First-principles data

According to r²SCAN+rVV10, In substituting for Al (site 1 of 5) in NiAg4Al5 (Pm) (1 in 20) has a density of states N(E) averaged over approximately EF ± 0.4 eV of 0.263 states/eV per atom.
At the TM level, Zr4GaGe7 (C2, No. 5) shows a density of states N(E) averaged over approximately EF ± 0.4 eV of 0.238 states/eV per atom.
According to r²SCAN+D3(BJ), I_{Se} (site 5 of 6) in TaW3S2Se6 (Pm, No. 6) (1 in 12) has a density of states N(E) averaged over approximately EF ± 0.4 eV of 0.298 states/eV per atom.
According to r²SCAN, Ti_{Hf} in HfTaAl4 (F-43m, No. 216) (1 in 4) has a density of states N(E) averaged over approximately EF ± 0.4 eV of 0.452 states/eV per atom.
At the WC level, Sn_{In} in SrAu2In (R-3m, No. 166) (1 in 8) shows a density of states N(E) averaged over approximately EF ± 0.4 eV of 0.456 states/eV per atom.
According to SG4, Sc_{Zr}⁰ (next to 12 Zn and 4 Zr) in ScZr3Zn8 (P3m1, No. 156) (36-atom cell) has a density of states N(E) averaged over approximately EF ± 0.4 eV of 0.946 states/eV per atom.
According to GGA-PBEsol, Cu_{Ni}⁰ in NiCu3 (I4/mmm, No. 139) (32-atom cell) has a density of states N(E) averaged over approximately EF ± 0.4 eV of 0.539 states/eV per atom.
At the GAM level, Na substituting for Hf in YHfIr2 (P4/mmm) (1 in 8) shows a density of states N(E) averaged over approximately EF ± 0.4 eV of 0.497 states/eV per atom.
At the HSE level, H_{i}⁰ in SrPt3Ga2 (P6/mmm, No. 191) (36-atom cell) shows a density of states N(E) averaged over approximately EF ± 0.4 eV of 0.229 states/eV per atom.
At the r²SCAN level, O substituting for N (site 3 of 6) in Ta5W2CN6 (P3m1) (4.17% O) shows a density of states N(E) averaged over approximately EF ± 0.4 eV of 0.286 states/eV per atom.
According to HSE, Ti substituting for Nb in Nb3Rh (Pm-3n) (1 in 24) has a density of states N(E) averaged over approximately EF ± 0.4 eV of 0.526 states/eV per atom.
According to r²SCAN+rVV10, Na_{Zr} in ordered Zr0.5Ti0.5Se2 (P2/m, No. 10) (1 in 4) has a density of states N(E) averaged over approximately EF ± 0.4 eV of 0.248 states/eV per atom.
At the WC level, V_{Ni}⁰ (6-fold site) in LaNi3Cu (Imma, No. 74) (30-atom cell) shows a density of states N(E) averaged over approximately EF ± 0.4 eV of 0.919 states/eV per atom.
According to GGA-PBEsol, Ge substituting for Si in Co2ZrSi2 (I4/mmm) (1 in 10) has a density of states N(E) averaged over approximately EF ± 0.4 eV of 0.582 states/eV per atom.
According to GGA-PBEsol, a neutral Fe vacancy (next to 10 Fe and 4 Pd) in MnFe5Pd2 (Pmmm) (32-atom cell) has a density of states N(E) averaged over approximately EF ± 0.4 eV of 0.989 states/eV per atom, a degree of spin polarisation around EF of -35.82 %, a cell spin magnetic moment of 68.16 μB and a maximum spin magnetic moment on a single atom of 3.371 μB.
At the GGA-PBEsol level, GeSiCSn (Cm) shows a density of states N(E) averaged over approximately EF ± 0.4 eV of 0.071 states/eV per atom.